Calculations on TlBiInF<sub>7</sub> [Cm, monoclinic] with r²SCAN+rVV10 yield an atomic volume of 15.2 A^3/atom. Calculations on K<sub>2</sub>Ti<sub>5</sub>O<sub>8</sub>N<sub>2</sub> [Cm, monoclinic] with HSE06 yield a theoretical minimum direct band gap of 3.37 eV.